First-principles data

Task: estimate the r2SCAN meta-GGA result for LiRb2Sb (P63/mmc).
Answer: mass per unit volume 3.25 g/cm³, E_hull (compound itself excluded from the hull) 52 meV per atom and energy of cohesion 1.96 eV atom⁻¹

Q: What does a calculation of effective masses (r²SCAN on HSE06+D3's structure, without spin-orbit coupling) give for antimony selenide iodide (Pnma)?
A: The average hole effective mass is 0.94 m_e, the electron DOS mass is 0.92 m_e, the m*_e along the lightest axis is 0.20 m_e, the maximum directional electron effective mass is 0.83 m_e, the interband spacing to the next-higher band at the electron band edge is 0.19 eV and the density of states effective mass of holes m_dh is 3.00 m_e.

Q: What does r2SCAN meta-GGA give for copper tungsten selenide (I-42m)?
A: The electron DOS mass is 3.43 m_e, the m*_e along the lightest axis is 1.58 m_e, the maximum directional electron effective mass is 2.08 m_e, the interband spacing to the next-higher band at the electron band edge is 0.01 eV, the hole density-of-states effective mass (r2SCAN) is 2.97 m_e and the lowest hole effective mass in any crystal direction is 0.80 m_e.

Q: What does r2SCAN meta-GGA give for PbPd4Mg3 (Im-3m)?
A: The flat-surface solar absorptance is 27 %, the −ε′/ε″ (633 nm) is 1.46, the reflectance R at λ = 633 nm is 73 %, the luminous transmittance in daylight (10 nm film) is 49 % and the polarization contrast in reflectance at 633 nm is 0 points.